formula	case	functional	remark	result
a-In-Ga-Zn-O (In:Ga:Zn = 4:1:1) containing an H_i defect	174-atom sample no. 4, Fermi level at the conduction band minimum, against ½H2	HSE06 (relaxed in HSE06)	a learned potential made the glass; not checked against measurements; includes a lasting rearrangement of the glass	formation energy at the most stable site (charge -1, as a hydroxyl beside two trapped electrons) 0.14 eV
α-cristobalite SiO₂(101) with 4.9 × 10^14 cm⁻² single silanols, after adsorbing 4.9 × 10^14 cm⁻² HF	1.63 nm² cell	r²SCAN+rVV10	-	mean Bader charge (added H bonded to 1 O) 0.64 e; mean H-O bond length (added H bonded to 1 O) 0.994 Å
the gas-phase dissociative ionization e⁻ + RuHCl2 → RuHCl + Cl⁺ + 2 e⁻	-	ωB97M-V//ωB97X-D3(BJ)	not checked against measurements; a ground state's spin is unsure	thermochemical threshold energy at 0 K 16.80 eV
amorphous InGaZnO₄ surface with 6.9 OH groups per nm²	band of the bend of OH bonded to Ga (the lower in wavenumber of 2 such; one mode per cell), 1.2 nm² cell	PBEsol	not checked against measurements; one small patch, and a learned potential made the glass	infrared intensity (per cell, field normal to the surface) 29 km/mol
elementary step C2* → 2C* on silicon-terminated NbSi₂(101̄2)	-	optB88-vdW//rev-vdW-DF2	not checked against measurements	reaction energy (each species adsorbed separately) 0.21 eV
gas-phase DEA reaction MoF₅ + e⁻ → MoF₄ + F⁻	-	B2GP-PLYP-D3(BJ)//ωB97X-D3(BJ)	not checked against measurements	thermochemical threshold energy at 0 K 0.65 eV
antipolar orthorhombic (Pbca) ZrO₂ doped with 6.25 cat.% Si	clamped to the polar phase's (111) plane at +3% biaxial strain, in its own lowest orientation, one quasi-random Zr30Si2O64 cell	PBEsol	not checked against measurements	energy relative to the monoclinic film 87.7 meV per formula unit
the reaction CH3C(O)CHCHCHC* + O* → CH3C(O)CHCCHC* + OH* on Ru(0001)	-	r²SCAN+rVV10//rev-vdW-DF2	not checked against measurements	reaction energy (each species adsorbed separately) 0.51 eV
free-standing (011) slab of monoclinic (P21/c) HfO₂ with 8 cation layers	with 1 × (O replaced by NH) on each face per 37 Å² cell	r²SCAN+rVV10	not checked against measurements	mean bond length in cation layer 1 (counted from the surface, mean of both faces) 2.077 Å; mean bond length in cation layer 2 (counted from the surface, mean of both faces) 2.120 Å; mean bond length in cation layer 3 (counted from the surface, mean of both faces) 2.125 Å; mean bond length in cation layer 4 (counted from the surface, mean of both faces) 2.128 Å
Si	defect pair of a native Si interstitial and a substitutional Ge impurity, charge +1, spin 1/2, about Cs symmetry, nucleus: Si with 4 Si at 2.35 to 2.38 Å, 3.06 Å from the atom with the most spin, mean of 2 alike	HSE06	this charge is never the stable one	net spin on the atom (in its Voronoi cell) 0.022 electrons; net s spin on the atom (in its PAW sphere) 0.002 electrons; net p spin on the atom (in its PAW sphere) 0.003 electrons; net d spin on the atom (in its PAW sphere) 0.002 electrons
loss of one H atom from adsorbed CH₃N(CH₃)CH₂CHNCH₃ to the surface, forming CH₃N(CH₃)CH₂CNCH₃* and H*, on Si-terminated CoSi₂(111)	-	r²SCAN+rVV10//rev-vdW-DF2	not checked against measurements	reaction energy (each species adsorbed separately) -0.27 eV
an isolated pair of neutral Cu and La atoms	lowest electronic state found, relative to the separate atoms	scalar-relativistic CCSD(T)	not checked against measurements; less sure, as one determinant describes the pair poorly	interaction energy (2 Å apart) 0.450 eV
the gas-phase reaction [LaPh3]2 → 2 LaPh3	-	a collision-limit estimate on PBE0-D3(BJ)	not checked against measurements	log10 of an upper bound on the high-pressure rate constant in s⁻¹ (200 °C) -5.4; log10 of an upper bound on the high-pressure rate constant in s⁻¹ (300 °C) -0.6; log10 of an upper bound on the high-pressure rate constant in s⁻¹ (400 °C) 2.9
silicon vacancy near the interface between SiO₂ and Si₀.₇₅Ge₀.₂₅(001) strained to the Si lattice	8.9 Å into the Si0.75Ge0.25 from interface 2, at a site bonded to 1 Ge + 3 Si	TASK	one site in one model; a nearby site is lower; a lower state of another sort isn't counted; not converged with the cell's size; the same calculation in HSE06 missed its lab check	transition level above valence band of Si0.75Ge0.25 (0/-1) 0.20 eV; transition level above valence band of Si0.75Ge0.25 (-1/-2) 0.45 eV
amorphous Ga-Zn oxide (Ga:Zn = 1:2)	O atom (bonded to 2 Ga; 3.84 Å from the defect) at interstitial H (charge +1; as a hydroxyl; nearest metals Zn at 2.5 Å, Zn at 2.7 Å, Zn at 2.8 Å, Ga at 2.8 Å and Ga at 3.1 Å)	HSE06 on r²SCAN geometries	such values missed their lab check; a learned potential made the glass; includes a lasting rearrangement of the glass; the sign means little, as η is near 1	quadrupole coupling C_Q of ¹⁷O -4.95 MHz
elementary step *PO → *O + *P on Rh(111)	-	rev-vdW-DF2	-	O-P distance in the transition state (breaking bond) 2.12 Å; magnitude of the transition state's imaginary frequency (rigid slab) 288 cm-1; net Bader charge on the adsorbate in the transition state -0.38 e; zero-point correction to the forward barrier -0.04 eV